Computed values

Task: estimate the r²SCAN+rVV10 result for 4L-WSe<sub>2</sub> (AbA CaC AbA BcB) (sites lettered from the bottom, anions in capitals) (remark: not checked against measurements).
Answer: interlayer binding energy per van der Waals gap 21.81 meV Å⁻²

Task: estimate the HSE06 on r²SCAN geometries result for a Ga atom (bonded to 4 O; 3.29 Å from the defect) at an O vacancy holding one H (charge -1; as H on metal; the missing O was bonded to 2 In and 2 Ga; nearest metals In at 1.5 Å, Zn at 1.7 Å, In at 2.3 Å, Ga at 2.8 Å and Ga at 3.7 Å) in amorphous oxide with a metal composition of In:Ga:Zn = 4:2:3 (remark: such values missed their lab check; a learned potential made the glass; metals trap two of the electrons, and in HSE06 such forms are almost never as stable as charge +1).
Answer: gallium-71 quadrupolar coupling C_Q -6.0 MHz

Task: estimate the PBEsol on HSE06 geometries result for an O vacancy (charge 0; 1.8 Å into the orthorhombic Hf0.5Zr0.5O2 from the interface; nearest its centre are Zr at 1.8 Å, Hf at 2.0 Å and Zr at 2.2 Å) in a stack of Hf<sub>0.5</sub>Zr<sub>0.5</sub>O<sub>2</sub> (orthorhombic, (100) orientation) on SiO<sub>2</sub> (amorphous) (remark: atoms' shifts narrowly missed their lab check; one small model of the interface; the alloy is an ordered stand-in).
Answer: defect-induced initial-state ΔE<sub>B</sub>(O 1s) for one atom at a distance of 2.8 Å from the defect center 0.03 eV, defect-induced initial-state ΔE<sub>B</sub>(O 1s) for one atom at a distance of 2.9 Å from the defect center -0.02 eV, initial-state O 1s binding-energy shift caused by the defect (mean over 2 atoms 3.0 Å from the defect's centre, the 3rd highest in value of 3 sorts there) -0.06 eV, initial-state ΔBE(O 1s) due to the defect (single atom, 2nd highest ΔBE of 3 site types 3.0 Å from defect center) 0.02 eV, initial-state O 1s BE shift due to the defect for the atom with the highest of 3 distinct values 3.0 Å from its center 0.19 eV and defect-induced initial-state ΔE<sub>B</sub>(O 1s) for one atom at a distance of 3.2 Å from the defect center 0.02 eV

Task: estimate the one-shot HSE06 on r²SCAN+rVV10 orbitals and geometries result for an isolated slab with 6 metal-atom layers built from bulk ferroelectric Pca21 Hf<sub>0.5</sub>Zr<sub>0.5</sub>O<sub>2</sub> in the (001) orientation (polar axis c, Hf and Zr in alternate planes, with 1 × (O added as a peroxide) on each face per 26 Å² cell, faces named by its polarization as cut) (remark: not checked against measurements).
Answer: total energy of the corresponding bulk phase relative to the bulk m-phase (P21/c) 66.7 meV per cation

Q: What does DFT-r2SCAN give for a free-standing 1.84 nm diameter [100] nanowire of RuAl (space group Pm-3m) (60 atoms per repeat, as Al30Ru30) (remark: not checked against measurements; magnetic here, unlike the bulk, perhaps spuriously)?
A: The energy ΔE above the bulk crystalline phase (T = 0 K) is 0.475 eV/atom and the excess energy normalized by the nominal surface area at 0 K is 2.64 J m-2.

Q: What does r²SCAN+rVV10 give for MoO2Cl2 adsorbed on a full inhibitor layer of bis(dimethylamino)dimethylsilane (bound by SiMe2(NMe2)2 → SiC6H17N2* + ½ H2; 1.9 per nm²), less one molecule per cell, on Ru(0001) (clean surface) (1.57 nm² cell)?
A: The nearest-neighbour distance from the molecule's Mo to surface Ru is 2.62 Å, the h(Mo) of the precursor above the uppermost heavy atom of the unperturbed layer is -2.6 Å and the sum of the Bader net atomic charges over the adsorbed molecule is -1.18 e.

Q: What does DFT-HSE06 give for Mg migration by the interstitial mechanism in HfO2 (space group Pca21) (path: the lowest for long-range travel along one line, charge +2) (remark: not checked against measurements)?
A: The migration energy ΔE<sub>m</sub> is 2.44 eV, the volume of migration, defined as +∂E<sub>m</sub>/∂p is -1.7 Å³, the ∂E<sub>m</sub>/∂ε<sub>biax</sub> in the (001) plane, tensile strain positive is 50 meV/% and the dE_m/dε (uniaxial stress ∥ [100], tensile ε > 0) is 20 meV/%.

Task: estimate the HSE06 on r²SCAN geometries result for an O atom (bonded to 2 In and 1 Ga at 1.86 to 2.18 Å) in amorphous In-Ga oxide (In:Ga = 1:2) (defect-free, quenched sample 2) (remark: such values missed their lab check; a learned potential made the glass).
Answer: ¹⁷O quadrupole coupling C_Q (eQV_zz/h) 5.58 MHz

Q: What does rev-vdW-DF2 give for the elementary step AlI<sub>3</sub>* → AlI<sub>2</sub>* + I* at the Al/Co-terminated (110) surface of CoAl (remark: this method missed its lab check; an adsorbate has partly split; it probably has a faster way to split)?
A: The forward barrier E<sub>a</sub>,fwd, referenced to the adsorbed reactant is 0.13 eV.

Q: What does rev-vdW-DF2 give for Rh(C2H4)2(acac) adsorbed on Rh(211) precovered with 11.2 B per nm² (1.78 nm² cell, acac: acetylacetonate)?
A: The total net Bader charge summed over the adsorbate atoms is -0.33 e, the change in surface work function after adsorption is -0.80 eV and the harmonic ν<sub>max</sub> of the adsorbate is 3111 cm-1.

Task: estimate the r²SCAN with half a core hole result for an O atom (neighbours Ga at 1.93 Å (which has 5 O), Zn at 2.15 Å (4 O), In at 2.23 Å (6 O), In at 2.23 Å (4 O); 2.47 Å from the defect) at an O vacancy (charge +2; the missing O was bonded to 1 In, 1 Ga and 1 Zn; nearest metals Ga at 2.1 Å, Zn at 2.1 Å, In at 2.5 Å, Ga at 3.0 Å and Zn at 3.4 Å) in amorphous InGaZnO<sub>4</sub> (1 eV broadening, energy scale calibrated to ZnO's measured peak) (remark: not checked against measurements; a learned potential made the glass).
Answer: cross section at the 1st of 4 maxima in the O K-edge NEXAFS spectrum 1.12 Mb, cross section at the 2nd of 4 maxima in the O K-edge NEXAFS 1.29 Mb, oxygen K-edge X-ray absorption cross section at peak 3 of 4 0.73 Mb and O K-edge absorption cross section at the 4th of 4 peaks 0.55 Mb

Q: What does r²SCAN+rVV10 give for boron-doped wurtzite AlN (16.7% of cation sites) ((0001) film at -1% biaxial strain, one quasi-random Al40B8N48 cell, single domain) (remark: functionals disagree widely)?
A: The frozen-ion piezoelectric stress coefficient e33 is -0.53 C/m² and the ion-relaxation contribution to e33 is 1.28 C/m².

Q: What does transition-state theory on optB88-vdW//r²SCAN+rVV10 give for the reaction OH* + Hacac → acac* + H2O (Hacac = acetylacetone (enol)) on model ruthenium native oxide, disordered RuO<sub>2</sub> on Ru(0001), OH density 3.8 per nm² (1.57 nm² cell, gas at 10 Pa) (remark: r2SCAN+rVV10 missed its lab check on sticking probabilities; an unconfirmed saddle; its electronic state is in doubt; one patch of a glass that a learned potential made; with estimated vibrations)?
A: The Arrhenius activation energy referenced to the adsorbed state at 250 °C is 0.68 eV, the log10 of the forward rate constant from the adsorbed state (s⁻¹) at 250 °C is 6.4, the log10 of the reverse rate constant in s⁻¹ at 250 °C is 13.0 and the decadic logarithm of the reaction probability per incident molecule at 250 °C is -1.9.

Q: What does RPBE ΔSCF on r²SCAN+rVV10 geometries give for an Al atom (bonded to 2 C and Cl, and to O of the surface) of intact adsorbed AlMe2Cl on TiN(111), with a full layer of O in the places of the next N, and H on one O in three (coverage 1.08 per nm²) (remark: its lab check passed, but had no case like this; an idealized termination; its calibration, in a metal, may not carry over)?
A: The Fermi-referenced Al 2p3/2 XPS binding energy calibrated to a single measured peak is 73.55 eV.

Q: What does PBEsol ΔSCF on r²SCAN+rVV10 geometries give for a C atom (bonded to 3 H and C; one of 2 alike) of intact adsorbed Mg(EtCp)2 on hydroxylated α-cristobalite SiO<sub>2</sub>(101) (single silanols, 4.9 OH/nm²) (coverage 0.61 per nm²) (remark: its lab check passed, but had no case like this)?
A: The C 1s core-level binding energy (CLBE, from the surface's pre-adsorption vacuum level, aligned to one measured peak) is 289.50 eV.

Q: What does DFT-HSE06 give for Al at the Si position (Al<sub>Si</sub>) in 4H-SiC (4H polytype, hexagonal (h) Si site, charge -1)?
A: The Al–C interatomic distance (3 closest C neighbours) is 1.96 Å, the radial force constant k<sub>r</sub> between Al and each of its 3 nearest C neighbours is 9.4 eV/Å², the d(Al–C) for the 4th nearest C atom is 1.98 Å and the bond-stretching force constant k between Al and its 4th closest C atom is 8.7 eV/Å².

Task: estimate the r²SCAN+rVV10 result for the removal of one surface atom as SiBr(g) on Br-exchanged Si(111):H (one H per top Si atom) with 2.6 H per nm² converted to Br (1.15 nm² cell) (remark: not checked against measurements; an upper bound).
Answer: lowest-energy removal cost among the sites examined, any ligands taken off the surface 6.42 eV

Task: estimate the harmonic transition-state theory on r²SCAN+rVV10//rev-vdW-DF2 result for the reaction Mo(C<sub>2</sub>H<sub>5</sub>)I<sub>3</sub>* + H* → MoI<sub>3</sub>* + C<sub>2</sub>H<sub>6</sub>* on the Mo(110) surface (remark: the same calculation in rev-vdW-DF2 missed its lab check on barriers; further bonds break past the saddle).
Answer: log10 of the forward reaction rate per site in s⁻¹ at unit coverages and 200 °C 2.9, log10 of the forward reaction rate per site in s⁻¹ at unit coverages and 300 °C 4.7 and log10 of the forward reaction rate per site in s⁻¹ at unit coverages and 400 °C 5.9

Task: estimate the transition-state theory on r²SCAN+rVV10 result for the reaction C2H3O2* → C2H3O* + O* at a full inhibitor layer of acetic acid (bound by AcOH → C2H3O2* + ½ H2; 6.8 per nm²) on Co(0001) (clean surface) (1.47 nm² cell) (remark: this method missed its lab check on layers' densities and losses; other bonds change too; the products may lie far above their lowest places).
Answer: log10 of the reverse rate constant in s⁻¹ at 250 °C 12.1

Task: estimate the r²SCAN+rVV10 result for polar orthorhombic (Pca21) ZrO2 with Al on 6.25% of the cation sites and compensating vacancies on 1.56% of the O sites ((001) film at +1% biaxial strain, one quasi-random Zr30Al2O63 cell).
Answer: mean Z* of Al 3.36 e, mean Z* of Zr 5.32 e and mean Z* of O -2.64 e

Task: estimate the r²SCAN ΔSCF result for S on O's site next to interstitial Ga in β-Ga2O3 (space group C2/m) (charge +1, on the Ga site with 6 O at 1.94 to 2.08 Å and the O site with 3 Ga at 1.84 to 1.94 Å, atom: O with 4 Ga at 1.90 to 2.13 Å, 2.1 Å from the defect) (remark: such values missed their lab check).
Answer: ΔE<sub>B</sub>(O 1s) relative to the same site in the perfect lattice 0.91 eV, O 1s binding energy minus its site-averaged value in the defect-free lattice 1.03 eV, O 1s initial-state CLS vs. the equivalent site in defect-free bulk 1.18 eV and final-state term of the O 1s CLS (referenced to the equivalent site in the defect-free bulk) -0.27 eV

Q: What does harmonic transition-state theory on rev-vdW-DF2 give for the reaction acac* + CH3OH* → Hacac* + CH3O* on Pt(111) (Hacac: acetylacetone (enol), acac: acetylacetonate) (remark: this method missed its lab check on barriers)?
A: The log10 of the forward reaction rate per site in s⁻¹ at unit coverages and 200 °C is 9.8, the log10 of the forward reaction rate per site in s⁻¹ at unit coverages and 300 °C is 10.2, the log10 of the forward reaction rate per site in s⁻¹ at unit coverages and 400 °C is 10.5 and the common logarithm of the rate constant of the back reaction in s⁻¹ per site, at 300 °C and unit coverages is 13.1.

Task: estimate the optB88-vdW//r²SCAN+rVV10 result for the reaction N-H* + RuO4 → N-RuO3(OH)* on β-Si3N4(0001) with 6.0 Si-H and 6.0 NH per nm² (1.50 nm² cell) (remark: r2SCAN+rVV10 missed its lab check on barriers; an electron probably moves on adsorption).
Answer: activation barrier from the adsorbed state 1.68 eV

Task: estimate the r²SCAN+rVV10//PBE0-D3(BJ) result for the gas-phase reaction Al(C2H5)I2 → AlHI2 + C2H4 (remark: the same calculation in ωB97M-V missed its lab check).
Answer: heat of reaction, ΔH, at 298 K 140.0 kJ/mol